Within r2SCAN+U, Pb₂ZnNiO₆ (R3) is found to have a shear modulus of 56 GPa and a Young's modulus of 150 GPa.